Calculated properties

Task: estimate the HSE06-D3//r2SCAN+rVV10 result for MeSH adsorbed on Si(111), with one H on each top Si atom (molecular adsorption, coverage 0.87 nm⁻²) (remark: not checked against measurements).
Answer: adsorbate binding energy Eb (more negative = stronger binding) -0.28 eV

Q: What does LAK on r2SCAN geometries give for an O atom (neighbours Ga at 1.90 Å (which has 4 O), Ga at 1.90 Å (3 O), Ga at 1.97 Å (5 O); 2.42 Å from the defect) at an O vacancy holding one H (charge -1; as H on metal; the missing O was bonded to 3 Ga; nearest metals Ga at 1.7 Å, Ga at 1.8 Å, Ga at 2.2 Å, In at 3.2 Å and Ga at 3.4 Å) in amorphous In-Ga-O with In:Ga = 1:5 (remark: such values missed their lab check; a learned potential made the glass; metals trap two of the electrons, and in HSE06 such forms are almost never as stable as charge +1)?
A: The nuclear quadrupole coupling constant C_Q of ¹⁷O is 5.98 MHz and the asymmetry ηQ of the quadrupole coupling tensor is 0.66.

Q: What does DFT-PBEsol give for the band of the Si-H stretch of SiH bonded to two Cl and N (one mode per cell) at the reacting site after the step N-H* + SiHCl3 → N-SiHCl2* + HCl on β-Si3N4(0001) surface terminated with 6.0 NH2 and 6.0 NH per nm² (in-plane cell area of 1.5 nm²) (remark: not checked against measurements; the product may have lower forms)?
A: The integrated IR absorption intensity per cell, polarised along the surface normal is 1.0 km/mol.

Q: What does r2SCAN ΔSCF on r2SCAN+rVV10 geometries give for a C atom (bonded to H, O and 2 C) of intact adsorbed iPrOH on fluorinated monoclinic HfO2(001) surface with 7.6 bridging F atoms per nm² (θ = 0.95 nm⁻²) (remark: its lab check passed, but had no case like this; one of several forms of this termination; the surface is metastable, as it has a lower form)?
A: The C 1s BE (vs. E_vac of the adsorbate-free surface, one-point calibration to experiment) is 292.38 eV.

Task: estimate the DFT-PBEsol result for polar orthorhombic (Pca21) ZrO2 with Tb on 18.8% of the cation sites and compensating vacancies on 4.69% of the O sites (zero pressure, one Zr26Tb6O61 SQS) (remark: not checked against measurements; the polar phase is strongly distorted; a more distorted form of the stress-free polar phase is lower).
Answer: cell length a 5.235 Å, unit-cell edge b 5.125 Å and lattice constant c 5.159 Å

Q: What does LAK on r2SCAN geometries give for a Ga atom (bonded to 4 O at 1.81 to 1.91 Å) (the lower in coupling of 2 such) in amorphous Ga-Zn oxide (Ga:Zn = 2:1) (defect-free, quenched sample 7) (remark: such values missed their lab check; a learned potential made the glass)?
A: The C_Q (e²qQ/h) of ⁷¹Ga is -21.6 MHz.

Q: What does PBEsol on r2SCAN geometries give for Cd migration by the vacancy mechanism in RuAl (space group Pm-3m) (on Ru's site, paired with a vacancy of Ru) (remark: not checked against measurements; an upper bound; activation energies built on it missed their lab check)?
A: The barrier to long-range 3D migration is 2.51 eV and the energy of the highest solute–vacancy exchange transition state above the lowest-energy solute–vacancy pair is 1.77 eV.

Q: What does PBEsol ΔSCF on r2SCAN+rVV10 geometries give for a C atom (bonded to 2 H, C and Si) of intact adsorbed Si(nPr)(OMe)3 on clean TiN(100) surface (θ = 0.56 nm⁻²) (remark: its lab check passed, but had no case like this; the hole is probably overscreened in this small cell)?
A: The C 1s binding energy (referenced to the Fermi level, calibrated to one measured line) is 285.34 eV.

Task: estimate the LAK on r2SCAN geometries result for an O atom (bonded to 3 Ga and 1 Zn at 1.88 to 2.33 Å) in amorphous Ga-Zn oxide (Ga:Zn = 5:1) (defect-free, quenched sample 4) (remark: such values missed their lab check; a learned potential made the glass).
Answer: nuclear quadrupole coupling constant C_Q of ¹⁷O 3.47 MHz

Q: What does DFT-PBEsol give for F diffusion along the Σ5 (001) twist grain boundary in bcc W (remark: the same calculation in r2SCAN missed its lab check)?
A: The activation energy Q for diffusion parallel to [310], incl. any defect formation is 0.81 eV, the activation energy Q for diffusion parallel to [-130], incl. any defect formation is 0.81 eV, the activation energy in the easiest direction minus the bulk value is -0.23 eV and the lowest grain-boundary diffusion activation energy relative to bulk, including the segregation energy is -3.15 eV.

Q: What does ωB97X-D3(BJ) give for the TaH3Cl2···BH2CH3 product complex formed by gas-phase ligand exchange between TaH2(CH3)Cl2 and BH3 (2S+1 = 1)?
A: The entropy relative to the separated reactants at 298 K and 1 bar is -165.9 J/(mol K), the internuclear distance R(Ta–B) of the additional bond between the two reactant fragments is 2.20 Å, the order of the additional tantalum-boron bond between the two reacting species from Mayer analysis is 0.62, the internuclear distance R(Ta–H) of the additional bond between the two reactant fragments is 1.98 Å, the order of the additional tantalum-hydrogen bond between the two reacting species from Mayer analysis is 0.35 and the net charge of the first reactant fragment from Hirshfeld population analysis is 0.00 e.

Q: What does HSE06 on r2SCAN geometries give for a Ga atom (bonded to 5 O; 2.43 Å from the defect) at interstitial H (charge +1; as a hydroxyl; nearest metals Ga at 2.4 Å, Ga at 2.4 Å, Ga at 2.4 Å, In at 2.8 Å and In at 2.9 Å) in amorphous In-Ga-O with In:Ga = 2:1 (remark: such values missed their lab check; a learned potential made the glass)?
A: The C_Q (e²qQ/h) of ⁷¹Ga is 31.8 MHz.

Task: estimate the r2SCAN on HSE06 geometries result for a substitutional Tc dopant in diamond (C) (charge +1, spin 1, about Td symmetry, nucleus: Tc with 12 C at 1.84 to 2.58 Å, part of the defect and with the most spin).
Answer: Voronoi spin population of the atom 1.528 electrons

Q: What does optB88-vdW//rev-vdW-DF2 give for CH2OH_ad on the rhodium (111) facet already bearing Cp ligands at a surface density of 1.9 nm⁻² (in-plane cell area 1.57 nm²) (remark: the same calculation in rev-vdW-DF2 missed its lab check on clean surfaces; the clean surface's cell may differ in width)?
A: The change in adsorption energy relative to the clean surface (positive = weaker binding) is 0.10 eV.

Task: estimate the DFT-r2SCAN result for a Ge-centred dangling bond with Si₂Ge back-bonds near the SiO2/Si0.5Ge0.5(001) interface with Si0.5Ge0.5 at its own relaxed lattice constant (1.4 Å into the Si0.5Ge0.5 from interface 1, total charge 0, reaction: Ge-Cl + H2O → Ge-OH + HCl) (remark: one path at one site in one model; an end point may not be fully relaxed; the climb out of an intermediate well exceeds this barrier; more than one step, with one saddle converged; not checked against measurements).
Answer: ETS − EFS 0.08 eV

Q: What does rev-vdW-DF2 give for an ordered monolayer of the carboxylic acid C5H10O2 (R-COOH → RCOO* + ½ H2, R = butyl) on bare Cu(110) (4.46 molecules per nm², 2 per cell) (remark: this kind of calculation missed its lab check; such tilts were far too large)?
A: The average cant angle of the tails, measured from the surface normal is 43 °.

Q: What does DFT-r2SCAN give for the H-O pair (interstitial H and interstitial O) in Co (space group Fm-3m) (108-site supercell, 2.52 Å apart, sharing 2 host neighbours, H beside 6 Co, O beside 6 Co)?
A: The relaxation volume difference ΔΩ_rel (pair minus sum of isolated defects) is 0.0 Å³, the maximum host-atom displacement is 0.19 Å, the QTAIM atomic charge q(H) is -0.34 e, the d_min(H-Co) is 1.79 Å, the QTAIM atomic charge q(O) is -1.17 e and the d_min(O-Co) is 1.93 Å.

Q: What does DFT-r2SCAN give for an interstitial H atom neighboring an Al-for-Si substitution in zircon (ZrSiO4) (charge 0, C1 symmetry, local vibrational mode: the 4th highest of 4, mostly of atoms other than the defect's H, in a phonon gap) (remark: may lie within the host's longitudinal optical band)?
A: The mode kinetic energy fraction on O at 0.98 Å from the defect's H is 0.57, the squared amplitude of the normalized mass-weighted eigenvector on an Al atom close to the defect is 0.22 and the fraction of the mode's kinetic energy localized on the defect's H atom is 0.06.

Q: What does r2SCAN on HSE06 geometries give for a Mg-for-Al substitution neighboring a Li-for-Al substitution in wurtzite AlN (space group P63mc, #186) (charge 0, spin 3/2, about Cs symmetry, nucleus: Al with 4 N at 1.87 to 1.89 Å, 3.74 Å from the atom with the most spin, mean of 2 alike)?
A: The ²⁷Al quadrupolar coupling constant is 3.56 MHz and the Voronoi spin population of the atom is -0.004 electrons.

Q: What does DFT-HSE06 give for a Zn-for-Al substitution neighboring a Mg-for-Al substitution in alpha-Al2O3 (charge -1, spin 1/2, about C1 symmetry, nucleus: Zn with 6 O at 1.92 to 2.13 Å, part of the defect, 2.08 Å from the atom with the most spin) (remark: HSE06, which gave the structure, may spread the hole too far; the isotropic part lacks core polarization)?
A: The ⁶⁷Zn HFC tensor eigenvalue of least magnitude is -25.3 MHz, the zinc-67 hyperfine interaction along the principal axis of intermediate coupling strength is -65.0 MHz and the largest-magnitude principal value of the ⁶⁷Zn hyperfine tensor is -69.4 MHz.

Task: estimate the TASK on r2SCAN geometries result for InSb (F-43m) with Sn on 3.12% of the Sb sites (4.5×10²⁰ cm⁻³) (periodic array of neutral dopants, at the undoped r2SCAN+rVV10 lattice, no spin-orbit coupling) (remark: not checked against measurements).
Answer: Fermi level depth below the valence band maximum (undoped host, rigid-band approximation, same hole concentration) 0.210 eV and rigid-band DOS at EF of the host at the same p-type carrier concentration 3.4e+21 per eV per cm³

Task: estimate the DFT-r2SCAN result for Cl bound to the Ni vacancy in Ni3Si (nickel silicide) (space group Pm-3m, #221) (Cl coordination: 4 Ni + 4 Si).
Answer: Cl vibrational energy ħω (lowest of three modes, frozen host lattice) 34 meV, Cl vibrational energy ħω (middle of three modes, frozen host lattice) 39 meV and highest vibrational mode energy ħω of Cl (host atoms fixed) 39 meV

Task: estimate the r2SCAN+rVV10 result for a free-standing (111) slab of cubic (Fm-3m) ZrO2 with 5 cation layers (with 2 NH in place of 2 O per face in a 45 Å² surface unit cell) (remark: not checked against measurements).
Answer: total energy of the corresponding bulk phase relative to the bulk m-phase (P21/c) 138.1 meV per cation

Task: estimate the rev-vdW-DF2 result for the reaction SiH3N(CH3)2* → N(CH3)2* + SiH3* on Si-terminated tetragonal MoSi2(112) precovered with 16.9 Si per nm² (1.24 nm² cell) (remark: this method missed its lab check on clean surfaces' barriers; the surface itself rearranges; the layer has a lower arrangement that the search missed; the layer rearranges into a lower form than its reference).
Answer: barrier height from the adsorbed reactant to the transition state 0.46 eV

Task: estimate the RPBE result for interphase-boundary diffusion of Y along coincidence-matched Rh(111)/O-terminated α-quartz SiO2(0001) (13:4 supercell match, relative rotation 13.9°, with the strain (-1.5% and -1.5%) applied to SiO2) (remark: the same calculation in r2SCAN missed its lab check; an idealized interface; metastable, as the host can rebuild around the defect; the defect probably lies lower away from the interface).
Answer: ΔE for moving the solute from its most stable bulk Rh site to the segregation site (negative = downhill) -4.92 eV

Q: What does ωB97M-V//r2SCAN+rVV10 give for the reaction NH3(g) + Cl* → NH2* + HCl(g) (exchange with a surface group; the molecule's H atom bonds to the surface group's Cl atom, and the rest of the molecule stays on the surface) at a surface Ga atom on otherwise unpassivated GaN(10-10) surface (neighbouring N site occupied by H, cell area 1.32 nm²) (remark: not checked against measurements; a higher saddle may lie on the way; the barrier may be largely the molecule's release from another site)?
A: The activation energy from the adsorbed state is 2.98 eV, the apparent activation energy (TS relative to the separated reactants) is 1.11 eV, the ΔE‡_rev (adsorbed products) is 0.24 eV and the maximum uphill energy along the full pathway through desorption, from any state to any later one is 3.38 eV.

Task: estimate the DD-PBE0 on HSE06 geometries result for an interstitial F atom neighboring a Be-for-Si substitution in 4H-SiC (space group P63mc, #186) (4H polytype, charge 0, spin 1/2, on the hexagonal site of Si, about Cs symmetry, nucleus: Si with 4 C at 1.88 to 1.89 Å, 4.54 Å from the atom with the most spin) (remark: the isotropic part lacks core polarization).
Answer: isotropic hyperfine constant a(²⁹Si) -8.18 MHz and axial component b of the ²⁹Si hyperfine tensor (A∥ = a + 2b) -1.74 MHz

Q: What does optB86b-vdW on r2SCAN geometries give for La diffusion by exchange with a vacancy in NbN (niobium nitride) (space group P-6m2, #187) (substitutional on the Nb site, paired with V_Nb) (remark: not checked against measurements)?
A: The Eb(solute–vacancy), with Eb > 0 for attraction is 1.56 eV.

Q: What does DFT-r2SCAN give for Ca on Ga's site next to interstitial H in beta-Ga2O3 (space group C2/m) (charge 0, on the Ga site with 6 O at 1.94 to 2.07 Å)?
A: The Bader atomic charge at a single O site (distance to defect centre: 0.9 Å) is -1.36 e, the partial charge q from Bader analysis of one Ga atom 2.4 Å away from the defect center, the lower in signed value of 2 types there is 1.90 e, the Ga QTAIM charge (single atom, 2.4 Å from the defect centre, higher-valued of 2 site types there) is 1.99 e, the Bader atomic charge at a single O site (distance to defect centre: 2.5 Å) is -1.33 e, the Bader atomic charge at a single O site (distance to defect centre: 2.6 Å) is -1.32 e and the Bader atomic charge at a single O site (distance to defect centre: 2.8 Å) is -1.31 e.

Q: What does r2SCAN-D4/SMD//B3LYP-D4 give for Si-H bond oxidation by aqueous ClO⁻ (SiGe cluster model Si(GeH3)3-H) (3 additional explicit water molecules, 1 M etchant, stepwise oxidation) (remark: this method missed its lab check; only the oxidant's O transfer was searched, and its Cl transfer may be much faster)?
A: The Δ‡G at 25 °C (greatest increase from the reactants or any preceding local minimum) is 50.8 kJ mol⁻¹ and the decadic logarithm of the Eyring–Polanyi rate per bond in s⁻¹ at 25 °C with etchant at 1 mol dm⁻³ is 3.9.

Q: What does a mean-field microkinetic model on optB88-vdW//rev-vdW-DF2 (worse than guessing on published processes) give for thermal ALD cycle RuCp(CO)2Et/purge/N2H4/purge for Ru growth on Ru(10-11) (doses: 10 Pa for 2 s then 100 Pa for 10 s, with 5 s purges) (remark: this model missed its lab check; the model has no sink for the precursor's carbon, so any that stays limits growth; no sign that the precursor is stable)?
A: The upper bound of the ALD temperature window, 50–400 °C scan is 400 °C.

Q: What does HISS give for an extra H atom placed interstitially in amorphous In-Ga-Sn-Zn oxide with In:Ga:Sn:Zn = 2:1:1:2 (remark: a learned potential made the glass; not checked against measurements)?
A: The σ[ε(+1/-1)] across samples (lowest-energy site for each q, only the hydride for q = -1) is 0.19 eV.